Simulation summary

## Zn<sub>5</sub>Ag<sub>4</sub> (I4/mmm, #139)
r2SCAN+SOC results
average DOS within approximately ±0.2 eV of the Fermi level: 0.233 states/eV per atom

## TaZrSi, (001) thin film, about 7 Å thick (on the ordered crystal's own axes), with Hf for the outermost Zr
HSE03+SOC results
average DOS within approximately ±0.2 eV of the Fermi level: 0.462 states/eV per atom

## FeAs<sub>4</sub> (001) surface (C2/m, #12), 18.6 Å film
r2SCAN results
average DOS within approximately ±0.2 eV of the Fermi level: 0.272 states/eV per atom

## InZnAuSc (F-43m, #216)
r2SCAN+SOC results
remark: doubtful
average DOS within approximately ±0.2 eV of the Fermi level: 0.329 states/eV per atom
average electron speed at the Fermi level: 7.631 10⁵ m/s

## InPd<sub>2</sub>Th<sub>2</sub> (100) surface (P4/mbm, #127), 15.6 Å film
HSE03 results
average DOS within approximately ±0.2 eV of the Fermi level: 0.713 states/eV per atom

## TiTe (Pnma, #62)
r2SCAN results
average DOS within approximately ±0.2 eV of the Fermi level: 0.654 states/eV per atom

## AgAuYCa (110) surface (F-43m, #216), 10.1 Å film
rMS-RPBEl results
average DOS within approximately ±0.2 eV of the Fermi level: 0.774 states/eV per atom

## Y<sub>5</sub>P<sub>4</sub>S, (100) thin film, about 9 Å thick ({310} on the underlying cubic axes), with La for the outermost Y
PBEsol results
average DOS within approximately ±0.2 eV of the Fermi level: 0.244 states/eV per atom

## SnAu<sub>3</sub>In (100) surface (Pmmn, #59), 11.1 Å film
PBEsol results
remark: doubtful
average DOS within approximately ±0.2 eV of the Fermi level: 0.420 states/eV per atom

## MgHf2Ni4Al (P-3m1), (10-10) surface, 3.6 Å film
r2SCAN results
average DOS within approximately ±0.2 eV of the Fermi level: 0.695 states/eV per atom

## AlPd<sub>8</sub>Fe<sub>2</sub> (100) surface (C2/m, #12), 6.6 Å film
r2SCAN results
average DOS within approximately ±0.2 eV of the Fermi level: 0.575 states/eV per atom
electron spin polarization in an energy window around E<sub>F</sub>: -36.20 %
max. atomic spin moment m<sub>s</sub>: 3.583 μ_B

## Pd<sub>2</sub>CaSiP (100) surface (I4mm, #107), 8.2 Å film
LDA results
average DOS within approximately ±0.2 eV of the Fermi level: 0.515 states/eV per atom